Computed values

(1,5-cyclooctadiene)(ethylcyclopentadienyl)iridium adsorbed on bare Cu(111), undissociated, 0.67 molecules/nm² / r2SCAN+rVV10 / shortest H(adsorbate)-Cu(surface) bond length: 2.13 Å / largest Δr(C–H) upon adsorption: 0.018 Å / largest Δr(Ir–C) upon adsorption: -0.012 Å